RhCu₂In (space group I4̄m2, no. 119)
functional: PBEsol
density of states within about 0.2 eV of the Fermi level: 0.348 states/eV per atom
mean Fermi velocity: 7.343 10⁵ m/s
shear modulus (Hill average): 48.09 GPa
Young's modulus (Hill average): 131.5 GPa
elastic constant C11: 196.3 GPa
elastic constant C12: 142.8 GPa

GaGePb (space group R3̄m, no. 166)
functional: PBEsol
density of states within about 0.2 eV of the Fermi level: 0.331 states/eV per atom
elastic constant C11: 42.41 GPa
elastic constant C12: 49.50 GPa
elastic constant C13: 32.35 GPa
elastic constant C33: 84.46 GPa
elastic constant C44: 16.07 GPa

Pd₃In (space group Pm3̄m, no. 221)
functional: PBEsol
density of states within about 0.2 eV of the Fermi level: 0.828 states/eV per atom
mean Fermi velocity: 3.502 10⁵ m/s

TiRu₂RhAl₂ (space group P4mm, no. 99)
functional: WC
density of states within about 0.2 eV of the Fermi level: 0.342 states/eV per atom

BaMn₂NAs (space group I4mm, no. 107)
functional: HSE06
density of states within about 0.2 eV of the Fermi level: 0.207 states/eV per atom
spin polarisation near the Fermi level: 17.03 %

MoPt₂ (space group I4/mmm, no. 139)
functional: optB86b-vdW
remark: doubtful: the average over energy may be far from the value at the Fermi level itself, and can even change the other way
density of states within about 0.2 eV of the Fermi level: 0.786 states/eV per atom

V₂Pd₅Rh (space group I4/mmm, no. 139)
functional: WC
density of states within about 0.2 eV of the Fermi level: 1.153 states/eV per atom
spin polarisation near the Fermi level: 73.58 %
largest spin moment on one atom: 1.036 μB

TiPtSi (space group P63mc)
functional: MS1
density of states within about 0.2 eV of the Fermi level: 0.314 states/eV per atom
energy relative to the F-43m structure: 25.57 meV/atom

Ti₂TaWN₂ (space group P4mm, no. 99)
functional: LDA
density of states within about 0.2 eV of the Fermi level: 0.807 states/eV per atom

ScGe (space group Pnma, no. 62)
functional: WC
density of states within about 0.2 eV of the Fermi level: 0.474 states/eV per atom

WRh (space group Pmma, no. 51)
functional: r²SCAN
density of states within about 0.2 eV of the Fermi level: 0.722 states/eV per atom
mean Fermi velocity: 5.154 10⁵ m/s
Drude plasma energy (mean over directions): 6.766 eV
resistivity times mean free path, ρλ (mean over directions): 6.803 10⁻¹⁶ Ω m²

TiNiSb (space group P4/nmm, no. 129)
functional: HISS+SOC
density of states within about 0.2 eV of the Fermi level: 0.355 states/eV per atom

Zr₂Pt₂GaAl (space group P6̄m2, no. 187)
functional: SG4
density of states within about 0.2 eV of the Fermi level: 0.543 states/eV per atom

LaLuS₂ (space group R3̄m, no. 166)
functional: HSE06
density of states within about 0.2 eV of the Fermi level: 0.317 states/eV per atom
mean Fermi velocity: 7.201 10⁵ m/s

Co4CuAgAl2 (space group Cmmm), +4.5% biaxial strain in the (001) plane, other dimensions held
functional: PBEsol
density of states within about 0.2 eV of the Fermi level: 1.273 states/eV per atom
spin polarisation near the Fermi level: -75.26 %
largest spin moment on one atom: 1.224 μB
energy relative to the unstrained cell: 49.08 meV/atom
mean in-plane stress, positive in tension: 13.07 GPa

FrAgF₅ (space group C2/m, no. 12), ε_biax = +2% in the (010) plane
functional: HISS
density of states within about 0.2 eV of the Fermi level: 0.057 states/eV per atom